* Cs2AgInBrCl5 (space group I4mm): DFT (PBE) (remark: doubtful: it includes the strain energy of another functional's geometry) energy of mixing ΔE_mix (reference states: Cs2AgInCl6 and Cs2AgInBr6, both in space group Fm-3m) 3.046 meV/atom